* ordered In0.25Ga0.75P0.75Sb0.25 [R3m]: GFN1-xTB (tight binding) incompressibility 68 GPa
* AgCu2Al [I4/mmm]: SCAN+rVV10 ΔH_f -0.1 eV per atom
* ordered YFe2Si1.5Ge0.5 [Amm2], +2.4% biaxial strain in the (001) plane, other dimensions held: r2SCAN (remark: without LO-TO splitting) highest Γ-point phonon frequency 405 1/cm
* wolframite-type scandium niobate [P2/c], +3% biaxial strain in the (001) plane: PBEsol (remark: without LO-TO splitting) highest Γ-point phonon frequency 777 1/cm